Q: What does DFT (r2SCAN) give for Sn2La5Ge (Pbam) (remark: metallic, and in good metals electrons carry most of the heat)?
A: The bulk over shear modulus is 1.97, the longitudinal sound speed is 3.62 km/s, the transverse sound speed is 1.99 km/s, the mean sound speed is 2.22 km/s, the Debye temperature is 205 K and the minimum lattice thermal conductivity is 0.41 W/(m K).

Q: What does DFT (r2SCAN) give for Zr2AuGa3 (Cm) (remark: metallic, and in good metals electrons carry most of the heat)?
A: The bulk over shear modulus is 2.25, the longitudinal sound speed is 4.76 km/s, the transverse sound speed is 2.51 km/s, the mean sound speed is 2.81 km/s, the Debye temperature is 320 K and the minimum lattice thermal conductivity is 0.80 W/(m K).

Q: What does DFT (r2SCAN) give for In3Pt2MgCa2 (Cm) (remark: metallic, and in good metals electrons carry most of the heat)?
A: The bulk over shear modulus is 2.72, the longitudinal sound speed is 3.64 km/s, the transverse sound speed is 1.81 km/s, the mean sound speed is 2.03 km/s, the Debye temperature is 214 K and the minimum lattice thermal conductivity is 0.51 W/(m K).

Q: What does r²SCAN+rVV10 give for C13H13N3OS (P21)?
A: The bulk over shear modulus is 3.27, the longitudinal sound speed is 4.03 km/s, the transverse sound speed is 1.88 km/s, the mean sound speed is 2.11 km/s, the Debye temperature is 300 K and the minimum lattice thermal conductivity is 0.98 W/(m K).

Task: estimate the r²SCAN+U result for Mn4Sr7O13 (P21/c).
Answer: bulk over shear modulus 1.70, longitudinal sound speed 5.64 km/s, transverse sound speed 3.24 km/s, mean sound speed 3.60 km/s, Debye temperature 444 K and minimum lattice thermal conductivity 1.2 W/(m K)

Q: What does r²SCAN+rVV10 give for C8H14O12Sr2 (P21/c)?
A: The bulk over shear modulus is 2.39, the longitudinal sound speed is 5.21 km/s, the transverse sound speed is 2.70 km/s, the mean sound speed is 3.02 km/s, the Debye temperature is 427 K and the minimum lattice thermal conductivity is 1.3 W/(m K).

Q: What does r²SCAN+rVV10 give for Ba3GaAs3 (Pnma)?
A: The bulk over shear modulus is 1.94, the longitudinal sound speed is 3.67 km/s, the transverse sound speed is 2.03 km/s, the mean sound speed is 2.26 km/s, the Debye temperature is 211 K and the minimum lattice thermal conductivity is 0.42 W/(m K).

Task: estimate the r²SCAN+rVV10 result for GaBa12Si3S20 (Pm).
Answer: bulk over shear modulus 1.91, longitudinal sound speed 4.31 km/s, transverse sound speed 2.39 km/s, mean sound speed 2.66 km/s, Debye temperature 265 K and minimum lattice thermal conductivity 0.56 W/(m K)